Calculated properties

r2SCAN+D4 gives a neutral Na interstitial in NaAlP2S6 (space group Fdd2) (40-atom cell) (remark: doubtful) a total spin moment per cell of 0.500 μ_B and a largest on-site spin moment of 0.044 μ_B.

HSE12s predicts that the (010) surface of Sc5SeS5 (space group P-1) (16.4 Å film) has a D(E) averaged from about 0.2 eV below to about 0.2 eV above E_F of 0.286 states/eV per atom.

optB86b-vdW gives a Bi atom occupying a S lattice site in Ge₂S₂Se₈Sn₃ (space group P-3m1) (1-in-6 replacement) (remark: doubtful: it includes the strain energy of another functional's geometry) a ΔE_sub of 1.94 eV.

LDA predicts that the (1 1 0) facet of GePb₄Te₅ (space group I4) (14.2-Å-thick slab) has an ionization energy of 4.79 eV.

r2SCAN+D3(BJ)-ATM gives AlAs₄GaIn₂ (space group Pm) a calculated largest gap near E_F of 0.562 eV and a calculated HOMO-LUMO energy gap ΔE_HL of 0.562 eV.

WC gives a neutral vacancy on the S sublattice in shandite Ni₃Pb₂S₂ (28-atom simulation cell) a calculated HOMO-LUMO energy gap ΔE_HL of 0.000 eV.

HSE06 predicts that Co₃Ga₂Zn (space group P4/mmm) has a calculated E_gap of 0.00 eV.

r2SCAN+D3(BJ)-ATM predicts that an I atom occupying a Se lattice site (next to 2 Al and 1 As) in AlAsSe₃ (space group C2/m) (1-in-18 replacement) has a ΔE_sub of 0.73 eV.

sX-LDA predicts that the (010) surface of YbBr2 (space group Pnnm) (10.1 Å film) (remark: 4f levels left out) has a calculated E_gap of 5.10 eV.

r2SCAN gives a neutral vacancy on the Al sublattice (next to 6 Al, 4 Co and 4 Ru) in Al₆Co₃NiRu₂ (space group Pmmm) (24-atom simulation cell) a D(E) averaged from about 0.4 eV below to about 0.4 eV above E_F of 0.592 states/eV per atom.

LDA gives the (11-20) facet of AlAs₄Ga₄Sb (space group R3m) (4.1-Å-thick slab) an electron affinity (EA) of 3.79 eV.

SevenNet-l3i5 (machine-learned potential) predicts that B₂Hf₂Mn (space group P4/mbm) has an elastic constant C44 of 129.5 GPa, a polycrystalline Poisson's ratio ν (Hill average) of 0.291, a longitudinal acoustic velocity (polycrystalline average) of 5.441 km s⁻¹, a S-wave velocity of the polycrystalline material of 2.956 km s⁻¹ and a θ_D^el of 422.9 K.

PBEsol predicts that a Li atom occupying a Mn lattice site (next to 4 Co and 4 Mn) in AlCoMn₂ (space group F-43m) (1-in-16 replacement) (remark: doubtful: the moment doesn't fit the electron count, so bands are partly filled on this k-mesh) has a calculated HOMO-LUMO energy gap ΔE_HL of 0.000 eV.

LDA gives the (110) surface of CdO (space group I4/mcm) (10.8 Å film) a D(E) averaged from about 0.2 eV below to about 0.2 eV above E_F of 0.120 states/eV per atom.

PBEsol gives the (1 0 1) facet of Al₂SrTe₄ (space group P4/nbm) (7.7-Å-thick slab) a calculated lowest direct band-gap energy E_dir of 1.634 eV.

SevenNet-0 (machine-learned potential) gives a Fe atom occupying a Rh lattice site (next to 5 Pt and 7 Rh) in Pt₅Rh₇ (space group C2/m) (1-in-21 replacement) a ΔE_sub of -0.05 eV.

EAM (force field) gives Ag₆Al (space group C2/m) a lowest optical-branch frequency at the BZ center (negative for an imaginary mode) of 75.14 cm⁻¹.

r2SCAN predicts that the (0 0 1) facet of Cr₂Fe₅ (space group I4/mmm) (9.6-Å-thick slab) (remark: doubtful) has a largest on-site spin moment of 3.186 μ_B.

LDA predicts that Mo₂S₃Te₃W (space group Cm) (remark: doubtful: it includes the strain energy of another functional's geometry) has a ΔE_f of -0.60 eV per atom.

PBEsol gives Al₂Si₂Tb (space group P-3m1) a ΔE_f of -0.41 eV per atom.

PBEsol predicts that Ca2SnSiO6 (space group C2/m) has a hole conductivity effective mass (directional harmonic mean) of 2.013 m_e, a Hill-averaged shear modulus G_H of 95.47 GPa, a Young's modulus (Voigt–Reuss–Hill average) of 240.3 GPa, a highest zone-center phonon frequency of the computed cell of 739.8 cm⁻¹, a polycrystalline Poisson's ratio ν (Hill average) of 0.258 and a longitudinal acoustic velocity (polycrystalline average) of 7.654 km s⁻¹.

HSE06 gives Ge₂NiPtSi₂Zr₄ (space group Cm) a cell volume per atom of 16.8 A^3/atom.

r2SCAN gives the (110) surface of Fr3Bi (space group Fm-3m) (13.3 Å film) an E_surf of 0.14 J m-2.

MACE-MPA-0 (machine-learned potential) predicts that GaGePt (space group F-43m) has a longitudinal acoustic velocity (polycrystalline average) of 3.527 km s⁻¹, a S-wave velocity of the polycrystalline material of 1.455 km s⁻¹ and a θ_D^el of 186.5 K.

PBEsol predicts that the (1 1 0) facet of AlCr (space group Imma) (6.1-Å-thick slab) (remark: doubtful) has an E_surf of 2.50 J m-2.

PBEsol predicts that the (0 1 0) facet of Ag₂Se₃Sn (space group Cmc2₁) (11.0-Å-thick slab) has an E_surf of 0.22 J m-2.

r2SCAN predicts that Ge substituting for Al (site 1 of 5) in ScAl5N6 (space group P3m1) (1 in 20) has a ΔE_sub of 4.18 eV.

r2SCAN predicts that a neutral vacancy on the Hg sublattice in HgNa₂Se₂ (space group I4/mmm) (25-atom simulation cell) has a total spin moment per cell of 2 μ_B and a largest on-site spin moment of 0.372 μ_B.

r2SCAN gives the (1 0 0) facet of Ge₂LaRhZn (space group I-4m2) (4.2-Å-thick slab) (remark: doubtful) a D(E) averaged from about 0.2 eV below to about 0.2 eV above E_F of 0.669 states/eV per atom.

r2SCAN gives the (1 0 1) facet of In₆La (space group P4/nbm) (7.8-Å-thick slab) (remark: doubtful) a D(E) averaged from about 0.2 eV below to about 0.2 eV above E_F of 0.395 states/eV per atom.

vdW-DF gives LaAlSe2 (space group Pmc21) a calculated E_gap of 0.39 eV.

AM05 gives a Ge atom occupying an Al lattice site in AlBiO₆Ru₂ (space group R3) (1-in-4 replacement) a D(E) averaged from about 0.4 eV below to about 0.4 eV above E_F of 0.573 states/eV per atom, a spin polarization around the Fermi energy of -34.60 %, a total spin moment per cell of 6.879 μ_B and a largest on-site spin moment of 0.894 μ_B.